Computed values

Formula & Space group & Method & Near-Fermi-level density of states (DOS, window half-width ≈ 0.2 eV) [states/eV per atom] \\
\hline
Hf$_3$PdCoPtAl$_3$ & P$\bar{6}$ & LAK & 0.384 \\